gaseous CH3N(CH3)CHCHN(CH3)CH3, 10 Pa in 100 Pa of N2 by unimolecular rate theory on ωB97M-V//PBE0-D3(BJ) (remark: this method missed its lab check on main-group rates; faster routes may be missing) -> log10 of the upper-bound overall first-order rate of one-step unimolecular decomposition in s⁻¹ at 100 °C -14.1, log10 of the upper-bound overall first-order rate of one-step unimolecular decomposition in s⁻¹ at 200 °C -6.9, log10 of the upper-bound overall first-order rate of one-step unimolecular decomposition in s⁻¹ at 300 °C -2.2, log10 of the upper-bound overall first-order rate of one-step unimolecular decomposition in s⁻¹ at 400 °C 1.0, lower bound on decomposition temperature T_dec, defined by a total one-step unimolecular rate of 0.01 s⁻¹ 305 °C
gaseous RuO4, 10 Pa in 100 Pa of N2 by unimolecular rate theory on r2SCAN-D4//PBE0-D3(BJ) (remark: the same calculation in ωB97M-V missed its lab check on main-group rates; faster routes may be missing; the fastest channel needs a change of spin, so may be far slower) -> log10 of the upper-bound overall first-order rate of one-step unimolecular decomposition in s⁻¹ at 100 °C -46.4, log10 of the upper-bound overall first-order rate of one-step unimolecular decomposition in s⁻¹ at 200 °C -33.4, log10 of the upper-bound overall first-order rate of one-step unimolecular decomposition in s⁻¹ at 300 °C -25.0, log10 of the upper-bound overall first-order rate of one-step unimolecular decomposition in s⁻¹ at 400 °C -19.3
gaseous ScCp3, 10 Pa in 100 Pa N2 by unimolecular rate theory on r2SCAN-D4//PBE0-D3(BJ) (remark: the same calculation in ωB97M-V missed its lab check on main-group rates) -> log10 of the upper-bound overall first-order rate of one-step unimolecular decomposition in s⁻¹ at 100 °C -18.5, log10 of the upper-bound overall first-order rate of one-step unimolecular decomposition in s⁻¹ at 200 °C -10.0, log10 of the upper-bound overall first-order rate of one-step unimolecular decomposition in s⁻¹ at 300 °C -4.6, log10 of the upper-bound overall first-order rate of one-step unimolecular decomposition in s⁻¹ at 400 °C -0.7, lower bound on decomposition temperature T_dec, defined by a total one-step unimolecular rate of 0.01 s⁻¹ 365 °C
gaseous cyclo[C(CH(CH3)2)CH2CH2CH(CH3)CH2CH], 10 Pa in 100 Pa of N2 by unimolecular rate theory on ωB97M(2)//PBE0-D3(BJ) (remark: the same calculation in ωB97M-V missed its lab check on main-group rates; faster routes may be missing) -> log10 of the upper-bound overall first-order rate of one-step unimolecular decomposition in s⁻¹ at 100 °C -24.4, log10 of the upper-bound overall first-order rate of one-step unimolecular decomposition in s⁻¹ at 200 °C -15.8, log10 of the upper-bound overall first-order rate of one-step unimolecular decomposition in s⁻¹ at 300 °C -9.7, log10 of the upper-bound overall first-order rate of one-step unimolecular decomposition in s⁻¹ at 400 °C -5.4, lower bound on decomposition temperature T_dec, defined by a total one-step unimolecular rate of 0.01 s⁻¹ 505 °C
gaseous CH2CHC(O)CHCHCCH, 10 Pa in 100 Pa N2 by unimolecular rate theory on r2SCAN-D4//PBE0-D3(BJ) (remark: the same calculation in ωB97M-V missed its lab check on main-group rates; faster routes may be missing) -> log10 of the upper-bound overall first-order rate of one-step unimolecular decomposition in s⁻¹ at 100 °C -25.7, log10 of the upper-bound overall first-order rate of one-step unimolecular decomposition in s⁻¹ at 200 °C -16.0, log10 of the upper-bound overall first-order rate of one-step unimolecular decomposition in s⁻¹ at 300 °C -9.6, log10 of the upper-bound overall first-order rate of one-step unimolecular decomposition in s⁻¹ at 400 °C -5.2, lower bound on decomposition temperature T_dec, defined by a total one-step unimolecular rate of 0.01 s⁻¹ 495 °C
gaseous CH3CH(CH3)NH2, 10 Pa in 100 Pa N2 by unimolecular rate theory on PBE0-D3(BJ) (remark: the same calculation in ωB97M-V missed its lab check on main-group rates) -> log10 of the upper-bound overall first-order rate of one-step unimolecular decomposition in s⁻¹ at 100 °C -25.6, log10 of the upper-bound overall first-order rate of one-step unimolecular decomposition in s⁻¹ at 200 °C -16.8, log10 of the upper-bound overall first-order rate of one-step unimolecular decomposition in s⁻¹ at 300 °C -10.6, log10 of the upper-bound overall first-order rate of one-step unimolecular decomposition in s⁻¹ at 400 °C -6.1, lower bound on decomposition temperature T_dec, defined by a total one-step unimolecular rate of 0.01 s⁻¹ 535 °C
gaseous IrCp(CO)2, 10 Pa in 100 Pa N2 by unimolecular rate theory on PBE0-D3(BJ) (remark: the same calculation in ωB97M-V missed its lab check on main-group rates; the fastest channel needs a change of spin, so may be far slower; a ground state's spin is unsure) -> log10 of the upper-bound overall first-order rate of one-step unimolecular decomposition in s⁻¹ at 100 °C -23.1, log10 of the upper-bound overall first-order rate of one-step unimolecular decomposition in s⁻¹ at 200 °C -14.3, log10 of the upper-bound overall first-order rate of one-step unimolecular decomposition in s⁻¹ at 300 °C -8.5, log10 of the upper-bound overall first-order rate of one-step unimolecular decomposition in s⁻¹ at 400 °C -4.5, lower bound on decomposition temperature T_dec, defined by a total one-step unimolecular rate of 0.01 s⁻¹ 485 °C
gaseous AlBrI2, 10 Pa in 100 Pa N2 by unimolecular rate theory on r2SCAN-D4//PBE0-D3(BJ) (remark: the same calculation in ωB97M-V missed its lab check on main-group rates) -> log10 of the upper-bound overall first-order rate of one-step unimolecular decomposition in s⁻¹ at 100 °C -29.7, log10 of the upper-bound overall first-order rate of one-step unimolecular decomposition in s⁻¹ at 200 °C -20.8, log10 of the upper-bound overall first-order rate of one-step unimolecular decomposition in s⁻¹ at 300 °C -15.1, log10 of the upper-bound overall first-order rate of one-step unimolecular decomposition in s⁻¹ at 400 °C -11.2
gaseous CH2NH, 10 Pa in 100 Pa N2 by unimolecular rate theory on ωB97M-V//PBE0-D3(BJ) (remark: this method missed its lab check on main-group rates) -> log10 of the upper-bound overall first-order rate of one-step unimolecular decomposition in s⁻¹ at 100 °C -38.0, log10 of the upper-bound overall first-order rate of one-step unimolecular decomposition in s⁻¹ at 200 °C -27.4, log10 of the upper-bound overall first-order rate of one-step unimolecular decomposition in s⁻¹ at 300 °C -20.4, log10 of the upper-bound overall first-order rate of one-step unimolecular decomposition in s⁻¹ at 400 °C -15.6
gaseous Al(EtCp)Cl2, 10 Pa in 100 Pa N2 by unimolecular rate theory on CCSD(T)//PBE0-D3(BJ) (remark: the same calculation in ωB97M-V missed its lab check on main-group rates) -> log10 of the upper-bound overall first-order rate of one-step unimolecular decomposition in s⁻¹ at 100 °C -14.1, log10 of the upper-bound overall first-order rate of one-step unimolecular decomposition in s⁻¹ at 200 °C -8.3, log10 of the upper-bound overall first-order rate of one-step unimolecular decomposition in s⁻¹ at 300 °C -4.5, log10 of the upper-bound overall first-order rate of one-step unimolecular decomposition in s⁻¹ at 400 °C -1.8, lower bound on decomposition temperature T_dec, defined by a total one-step unimolecular rate of 0.01 s⁻¹ 395 °C
gaseous CH2CHCHCH2, 10 Pa in 100 Pa N2 by unimolecular rate theory on ωB97M-V//PBE0-D3(BJ) (remark: this method missed its lab check on main-group rates; faster routes may be missing) -> log10 of the upper-bound overall first-order rate of one-step unimolecular decomposition in s⁻¹ at 100 °C -40.5, log10 of the upper-bound overall first-order rate of one-step unimolecular decomposition in s⁻¹ at 200 °C -28.2, log10 of the upper-bound overall first-order rate of one-step unimolecular decomposition in s⁻¹ at 300 °C -20.2, log10 of the upper-bound overall first-order rate of one-step unimolecular decomposition in s⁻¹ at 400 °C -14.6
gaseous CH3C(CH2)NCCH2, 10 Pa in 100 Pa N2 by unimolecular rate theory on r2SCAN-D4//PBE0-D3(BJ) (remark: the same calculation in ωB97M-V missed its lab check on main-group rates; faster routes may be missing) -> log10 of the upper-bound overall first-order rate of one-step unimolecular decomposition in s⁻¹ at 100 °C -16.3, log10 of the upper-bound overall first-order rate of one-step unimolecular decomposition in s⁻¹ at 200 °C -8.7, log10 of the upper-bound overall first-order rate of one-step unimolecular decomposition in s⁻¹ at 300 °C -3.9, log10 of the upper-bound overall first-order rate of one-step unimolecular decomposition in s⁻¹ at 400 °C -0.7, lower bound on decomposition temperature T_dec, defined by a total one-step unimolecular rate of 0.01 s⁻¹ 355 °C
gaseous WOI, 10 Pa in 100 Pa N2 by unimolecular rate theory on ωB97M(2)//PBE0-D3(BJ) (remark: the same calculation in ωB97M-V missed its lab check on main-group rates; spin-orbit coupling is treated only roughly; a ground state's spin is unsure) -> log10 of the upper-bound overall first-order rate of one-step unimolecular decomposition in s⁻¹ at 100 °C -32.9, log10 of the upper-bound overall first-order rate of one-step unimolecular decomposition in s⁻¹ at 200 °C -24.0, log10 of the upper-bound overall first-order rate of one-step unimolecular decomposition in s⁻¹ at 300 °C -18.2, log10 of the upper-bound overall first-order rate of one-step unimolecular decomposition in s⁻¹ at 400 °C -14.2
gaseous Co(CH2CHCH2)(CO)3, 10 Pa in 100 Pa N2 by unimolecular rate theory on CCSD(T)//PBE0-D3(BJ) (remark: the same calculation in ωB97M-V missed its lab check on main-group rates; a large T1 diagnostic) -> log10 of the upper-bound overall first-order rate of one-step unimolecular decomposition in s⁻¹ at 100 °C 2.4, log10 of the upper-bound overall first-order rate of one-step unimolecular decomposition in s⁻¹ at 200 °C 4.6, log10 of the upper-bound overall first-order rate of one-step unimolecular decomposition in s⁻¹ at 300 °C 5.7, log10 of the upper-bound overall first-order rate of one-step unimolecular decomposition in s⁻¹ at 400 °C 6.3
gaseous Ti(CH3)Cl3, 10 Pa in 100 Pa N2 by unimolecular rate theory on ωB97M(2)//PBE0-D3(BJ) (remark: the same calculation in ωB97M-V missed its lab check on main-group rates) -> log10 of the upper-bound overall first-order rate of one-step unimolecular decomposition in s⁻¹ at 100 °C -13.3, log10 of the upper-bound overall first-order rate of one-step unimolecular decomposition in s⁻¹ at 200 °C -7.0, log10 of the upper-bound overall first-order rate of one-step unimolecular decomposition in s⁻¹ at 300 °C -3.1, log10 of the upper-bound overall first-order rate of one-step unimolecular decomposition in s⁻¹ at 400 °C -0.6, lower bound on decomposition temperature T_dec, defined by a total one-step unimolecular rate of 0.01 s⁻¹ 340 °C
gaseous IrF3, 10 Pa in 100 Pa N2 by unimolecular rate theory on ωB97M(2)//PBE0-D3(BJ) (remark: the same calculation in ωB97M-V missed its lab check on main-group rates) -> log10 of the upper-bound overall first-order rate of one-step unimolecular decomposition in s⁻¹ at 100 °C -28.7, log10 of the upper-bound overall first-order rate of one-step unimolecular decomposition in s⁻¹ at 200 °C -20.1, log10 of the upper-bound overall first-order rate of one-step unimolecular decomposition in s⁻¹ at 300 °C -14.6, log10 of the upper-bound overall first-order rate of one-step unimolecular decomposition in s⁻¹ at 400 °C -10.8
gaseous AlCl2F, 10 Pa in 100 Pa N2 by unimolecular rate theory on PBE0-D3(BJ) (remark: the same calculation in ωB97M-V missed its lab check on main-group rates) -> log10 of the upper-bound overall first-order rate of one-step unimolecular decomposition in s⁻¹ at 100 °C -51.4, log10 of the upper-bound overall first-order rate of one-step unimolecular decomposition in s⁻¹ at 200 °C -37.8, log10 of the upper-bound overall first-order rate of one-step unimolecular decomposition in s⁻¹ at 300 °C -29.0, log10 of the upper-bound overall first-order rate of one-step unimolecular decomposition in s⁻¹ at 400 °C -22.9
gaseous CoH(PF3)4, 10 Pa in 100 Pa N2 by unimolecular rate theory on r2SCAN-D4//PBE0-D3(BJ) (remark: the same calculation in ωB97M-V missed its lab check on main-group rates) -> log10 of the upper-bound overall first-order rate of one-step unimolecular decomposition in s⁻¹ at 100 °C -9.8, log10 of the upper-bound overall first-order rate of one-step unimolecular decomposition in s⁻¹ at 200 °C -3.3, log10 of the upper-bound overall first-order rate of one-step unimolecular decomposition in s⁻¹ at 300 °C 0.9, log10 of the upper-bound overall first-order rate of one-step unimolecular decomposition in s⁻¹ at 400 °C 3.8, lower bound on decomposition temperature T_dec, defined by a total one-step unimolecular rate of 0.01 s⁻¹ 225 °C
gaseous HfBr4, 10 Pa in 100 Pa N2 by unimolecular rate theory on ωB97M(2)//PBE0-D3(BJ) (remark: the same calculation in ωB97M-V missed its lab check on main-group rates) -> log10 of the upper-bound overall first-order rate of one-step unimolecular decomposition in s⁻¹ at 100 °C -43.7, log10 of the upper-bound overall first-order rate of one-step unimolecular decomposition in s⁻¹ at 200 °C -30.9, log10 of the upper-bound overall first-order rate of one-step unimolecular decomposition in s⁻¹ at 300 °C -22.7, log10 of the upper-bound overall first-order rate of one-step unimolecular decomposition in s⁻¹ at 400 °C -17.1
gaseous CH3N(CH3)CH2CHCH2, 10 Pa in 100 Pa N2 by unimolecular rate theory on ωB97M-V//PBE0-D3(BJ) (remark: this method missed its lab check on main-group rates; faster routes may be missing) -> log10 of the upper-bound overall first-order rate of one-step unimolecular decomposition in s⁻¹ at 100 °C -17.7, log10 of the upper-bound overall first-order rate of one-step unimolecular decomposition in s⁻¹ at 200 °C -9.8, log10 of the upper-bound overall first-order rate of one-step unimolecular decomposition in s⁻¹ at 300 °C -4.7, log10 of the upper-bound overall first-order rate of one-step unimolecular decomposition in s⁻¹ at 400 °C -1.1, lower bound on decomposition temperature T_dec, defined by a total one-step unimolecular rate of 0.01 s⁻¹ 370 °C
gaseous Al(iPr-amd)I2, 10 Pa in 100 Pa of N2, iPr-amd: N,N'-diisopropylacetamidinate by unimolecular rate theory on r2SCAN-D4//PBE0-D3(BJ) (remark: the same calculation in ωB97M-V missed its lab check on main-group rates) -> log10 of the upper-bound overall first-order rate of one-step unimolecular decomposition in s⁻¹ at 100 °C -19.5, log10 of the upper-bound overall first-order rate of one-step unimolecular decomposition in s⁻¹ at 200 °C -11.5, log10 of the upper-bound overall first-order rate of one-step unimolecular decomposition in s⁻¹ at 300 °C -6.0, log10 of the upper-bound overall first-order rate of one-step unimolecular decomposition in s⁻¹ at 400 °C -2.1, lower bound on decomposition temperature T_dec, defined by a total one-step unimolecular rate of 0.01 s⁻¹ 400 °C
gaseous MoO2I, 10 Pa in 100 Pa N2 by unimolecular rate theory on r2SCAN-D4//PBE0-D3(BJ) (remark: the same calculation in ωB97M-V missed its lab check on main-group rates) -> log10 of the upper-bound overall first-order rate of one-step unimolecular decomposition in s⁻¹ at 100 °C -30.7, log10 of the upper-bound overall first-order rate of one-step unimolecular decomposition in s⁻¹ at 200 °C -21.7, log10 of the upper-bound overall first-order rate of one-step unimolecular decomposition in s⁻¹ at 300 °C -15.9, log10 of the upper-bound overall first-order rate of one-step unimolecular decomposition in s⁻¹ at 400 °C -11.9
gaseous NO, 10 Pa in 100 Pa N2 by unimolecular rate theory on CCSD(T)//PBE0-D3(BJ) (remark: the same calculation in ωB97M-V missed its lab check on main-group rates) -> log10 of the upper-bound overall first-order rate of one-step unimolecular decomposition in s⁻¹ at 100 °C -78.0, log10 of the upper-bound overall first-order rate of one-step unimolecular decomposition in s⁻¹ at 200 °C -60.1, log10 of the upper-bound overall first-order rate of one-step unimolecular decomposition in s⁻¹ at 300 °C -48.4, log10 of the upper-bound overall first-order rate of one-step unimolecular decomposition in s⁻¹ at 400 °C -40.2
gaseous RhH(PF3)4, 10 Pa in 100 Pa N2 by unimolecular rate theory on r2SCAN-D4//PBE0-D3(BJ) (remark: the same calculation in ωB97M-V missed its lab check on main-group rates) -> log10 of the upper-bound overall first-order rate of one-step unimolecular decomposition in s⁻¹ at 100 °C 0.6, log10 of the upper-bound overall first-order rate of one-step unimolecular decomposition in s⁻¹ at 200 °C 4.8, log10 of the upper-bound overall first-order rate of one-step unimolecular decomposition in s⁻¹ at 300 °C 6.4, log10 of the upper-bound overall first-order rate of one-step unimolecular decomposition in s⁻¹ at 400 °C 6.7, lower bound on decomposition temperature T_dec, defined by a total one-step unimolecular rate of 0.01 s⁻¹ 60 °C
gaseous BH2OCH(CH2N(CH3)2)(CH3), 10 Pa in 100 Pa N2 by unimolecular rate theory on PBE0-D3(BJ) (remark: the same calculation in ωB97M-V missed its lab check on main-group rates; faster routes may be missing) -> log10 of the upper-bound overall first-order rate of one-step unimolecular decomposition in s⁻¹ at 100 °C -18.6, log10 of the upper-bound overall first-order rate of one-step unimolecular decomposition in s⁻¹ at 200 °C -10.5, log10 of the upper-bound overall first-order rate of one-step unimolecular decomposition in s⁻¹ at 300 °C -5.1, log10 of the upper-bound overall first-order rate of one-step unimolecular decomposition in s⁻¹ at 400 °C -1.4, lower bound on decomposition temperature T_dec, defined by a total one-step unimolecular rate of 0.01 s⁻¹ 380 °C
gaseous MoO2F2, 10 Pa in 100 Pa N2 by unimolecular rate theory on ωB97M-V//PBE0-D3(BJ) (remark: this method missed its lab check on main-group rates) -> log10 of the upper-bound overall first-order rate of one-step unimolecular decomposition in s⁻¹ at 100 °C -58.1, log10 of the upper-bound overall first-order rate of one-step unimolecular decomposition in s⁻¹ at 200 °C -42.4, log10 of the upper-bound overall first-order rate of one-step unimolecular decomposition in s⁻¹ at 300 °C -32.4, log10 of the upper-bound overall first-order rate of one-step unimolecular decomposition in s⁻¹ at 400 °C -25.4
gaseous MoOI4, 10 Pa in 100 Pa N2 by unimolecular rate theory on r2SCAN-D4//PBE0-D3(BJ) (remark: the same calculation in ωB97M-V missed its lab check on main-group rates) -> log10 of the upper-bound overall first-order rate of one-step unimolecular decomposition in s⁻¹ at 100 °C 2.1, log10 of the upper-bound overall first-order rate of one-step unimolecular decomposition in s⁻¹ at 200 °C 3.9, log10 of the upper-bound overall first-order rate of one-step unimolecular decomposition in s⁻¹ at 300 °C 4.9, log10 of the upper-bound overall first-order rate of one-step unimolecular decomposition in s⁻¹ at 400 °C 5.5
gaseous CuF, 10 Pa in 100 Pa N2 by unimolecular rate theory on PBE0-D3(BJ) (remark: the same calculation in ωB97M-V missed its lab check on main-group rates) -> log10 of the upper-bound overall first-order rate of one-step unimolecular decomposition in s⁻¹ at 100 °C -46.8, log10 of the upper-bound overall first-order rate of one-step unimolecular decomposition in s⁻¹ at 200 °C -35.5, log10 of the upper-bound overall first-order rate of one-step unimolecular decomposition in s⁻¹ at 300 °C -28.1, log10 of the upper-bound overall first-order rate of one-step unimolecular decomposition in s⁻¹ at 400 °C -22.9
gaseous AlBr, 10 Pa in 100 Pa N2 by unimolecular rate theory on ωB97M(2)//PBE0-D3(BJ) (remark: the same calculation in ωB97M-V missed its lab check on main-group rates) -> log10 of the upper-bound overall first-order rate of one-step unimolecular decomposition in s⁻¹ at 100 °C -54.5, log10 of the upper-bound overall first-order rate of one-step unimolecular decomposition in s⁻¹ at 200 °C -41.5, log10 of the upper-bound overall first-order rate of one-step unimolecular decomposition in s⁻¹ at 300 °C -33.1, log10 of the upper-bound overall first-order rate of one-step unimolecular decomposition in s⁻¹ at 400 °C -27.2
gaseous WO2, 10 Pa in 100 Pa N2 by unimolecular rate theory on ωB97M(2)//PBE0-D3(BJ) (remark: the same calculation in ωB97M-V missed its lab check on main-group rates; spin-orbit coupling is treated only roughly; a ground state's spin is unsure) -> log10 of the upper-bound overall first-order rate of one-step unimolecular decomposition in s⁻¹ at 100 °C -82.9, log10 of the upper-bound overall first-order rate of one-step unimolecular decomposition in s⁻¹ at 200 °C -63.3, log10 of the upper-bound overall first-order rate of one-step unimolecular decomposition in s⁻¹ at 300 °C -50.6, log10 of the upper-bound overall first-order rate of one-step unimolecular decomposition in s⁻¹ at 400 °C -41.6
gaseous CH2CHNH2, 10 Pa in 100 Pa N2 by unimolecular rate theory on ωB97M(2)//PBE0-D3(BJ) (remark: the same calculation in ωB97M-V missed its lab check on main-group rates; faster routes may be missing) -> log10 of the upper-bound overall first-order rate of one-step unimolecular decomposition in s⁻¹ at 100 °C -35.9, log10 of the upper-bound overall first-order rate of one-step unimolecular decomposition in s⁻¹ at 200 °C -24.9, log10 of the upper-bound overall first-order rate of one-step unimolecular decomposition in s⁻¹ at 300 °C -17.7, log10 of the upper-bound overall first-order rate of one-step unimolecular decomposition in s⁻¹ at 400 °C -12.6
gaseous RhF3, 10 Pa in 100 Pa N2 by unimolecular rate theory on PBE0-D3(BJ) (remark: the same calculation in ωB97M-V missed its lab check on main-group rates) -> log10 of the upper-bound overall first-order rate of one-step unimolecular decomposition in s⁻¹ at 100 °C -21.2, log10 of the upper-bound overall first-order rate of one-step unimolecular decomposition in s⁻¹ at 200 °C -14.2, log10 of the upper-bound overall first-order rate of one-step unimolecular decomposition in s⁻¹ at 300 °C -9.8, log10 of the upper-bound overall first-order rate of one-step unimolecular decomposition in s⁻¹ at 400 °C -6.8, lower bound on decomposition temperature T_dec, defined by a total one-step unimolecular rate of 0.01 s⁻¹ 660 °C